First-principles data

When Ba2MgH6 (P-3m1) is calculated with PBE0, the median energy of optical transitions is 7.787 eV.
We ran optB86b-vdW on Pt2Ag (I4_1/amd) (remark: doubtful) and found that its D(E) averaged from about 0.4 eV below to about 0.4 eV above E_F is 0.388 states/eV per atom.